Calculated properties

| Compound | Symmetry | Theory | Result |
|---|---|---|---|
| TeSe2 | #92 | r²SCAN | ρ 4.956 g cm⁻³; mean NN distance 2.574 Å; cell parameter a 6.396 Å; c-axis length 9.355 Å; average nearest-neighbor distance at the 2-coordinate Se site 2.688 Å |
| Ca2AgMg | Amm2 | PBEsol | ρ 3.077 g cm⁻³; mean NN distance 3.033 Å; cell parameter a 4.621 Å; b 4.198 Å; c-axis length 11.81 Å; average nearest-neighbor distance at the 7-coordinate Ca site 3.293 Å |
| Be4Mg3Se2Te5 | #160 | r²SCAN | ρ 4.242 g cm⁻³; mean NN distance 2.458 Å; cell parameter a 4.118 Å; c-axis length 72.36 Å; average nearest-neighbor distance at the 4-coordinate Be site 2.467 Å |
| TiMoPtAl | #47 | r²SCAN | ρ 10.15 g cm⁻³; mean NN distance 2.634 Å; cell parameter a 3.242 Å; b 4.153 Å; c-axis length 4.445 Å; average nearest-neighbor distance at the 12-coordinate Pt site 2.809 Å |
| Na8Se3S | Pm-3m | r²SCAN | ρ 2.502 g cm⁻³; mean NN distance 2.871 Å; cell parameter a 6.699 Å; average bond length from Se to its 8 closest atoms 2.916 Å; average bond length from S to its 8 closest atoms 2.856 Å |
| SbRuO3 | #161 | PBEsol | ρ 7.970 g cm⁻³; mean NN distance 2.077 Å; cell parameter a 5.679 Å; c-axis length 12.12 Å; average nearest-neighbor distance at the 6-coordinate Ru site 2.043 Å |
| MgWF6 | #225 | r²SCAN | ρ 4.399 g cm⁻³; mean NN distance 1.963 Å; cell parameter a 7.864 Å; average nearest-neighbor distance at the 6-coordinate Mg site 1.970 Å |
| La2CuSi | #225 | r²SCAN | ρ 6.115 g cm⁻³; mean NN distance 3.194 Å; cell parameter a 7.376 Å; average nearest-neighbor distance at the 8-coordinate Cu site 3.194 Å |
| InBi2Te | #2 | PBEsol | ρ 8.500 g cm⁻³; mean NN distance 2.990 Å; cell parameter a 4.419 Å; b 7.185 Å; c-axis length 9.214 Å; average bond length from Bi to its 6 closest atoms 3.257 Å |
| MnSb2 | #140 | r²SCAN | ρ 7.505 g cm⁻³; mean NN distance 2.928 Å; cell parameter a 6.731 Å; c-axis length 5.829 Å; average nearest-neighbor distance at the 10-coordinate Mn site 2.931 Å |
| ScKTe2 | #164 | r²SCAN | ρ 4.275 g cm⁻³; mean NN distance 3.106 Å; cell parameter a 4.290 Å; c-axis length 8.270 Å; average nearest-neighbor distance at the 6-coordinate K site 3.519 Å |
| Ca2CdI5Br | #8 | r2SCAN+D3(BJ) | ρ 4.395 g cm⁻³; mean NN distance 3.001 Å; cell parameter a 15.73 Å; b 4.345 Å; c-axis length 10.37 Å; lattice angle β of the conventional cell 104.6 ° |
| Lu3RhNi2 | P4/mmm | r²SCAN | ρ 11.52 g cm⁻³; mean NN distance 2.847 Å; cell parameter a 3.285 Å; c-axis length 9.949 Å; mean radius of the first coordination shell around the lutetium site 3.004 Å |
| TiCu4Al | #216 | r²SCAN | ρ 7.028 g cm⁻³; mean NN distance 2.532 Å; cell parameter a 6.775 Å; average nearest-neighbor distance at the 16-coordinate Ti site 2.840 Å |
| Sr3BiBr3 | #221 | r²SCAN | ρ 4.347 g cm⁻³; mean NN distance 3.239 Å; cell parameter a 6.478 Å; average nearest-neighbor distance at the 6-coordinate Bi site 3.239 Å |
| ordered HgSi0.25Ge0.75 | #160 | r²SCAN | ρ 8.257 g cm⁻³; mean NN distance 2.526 Å; cell parameter a 3.892 Å; c-axis length 48.21 Å; average nearest-neighbor distance at the 4-coordinate Hg site 2.804 Å |